First-principles data

Formula & Space group & Theory & Energy of mixing from TiRu and TaRu in the Pm-3m structure [meV/atom] & Density of states within about 0.4 eV of the Fermi level [states/eV per atom] \\
\hline
tetragonal Ru2 Ta1 Ti1 & P4/mmm & DFT (r2SCAN) & -26.11 & 1.049 \\